GeMgNi$_{2}$O$_{5}$ [#12] by r²SCAN+U -> magnetic moment 0.00 μB/atom
Ac2FeAlO6 [R-3] by r²SCAN+U (remark: the crystal is unstable) -> energy cost of O$_{2}$ loss 6.54 eV per molecule
SeSiTe [#14] by r²SCAN+rVV10 -> density 4.27 g/cm3, E$_{compound}$ − E$_{competing}$ phases 22 meV per atom, crystal binding energy relative to isolated atoms 3.61 eV/atom
NbSn$_{2}$Te$_{6}$ [#27] by r²SCAN+rVV10 -> density 6.51 g/cm3, E$_{compound}$ − E$_{competing}$ phases 32 meV per atom, crystal binding energy relative to isolated atoms 3.50 eV/atom, total DOS at the Fermi energy 0.23 per eV per atom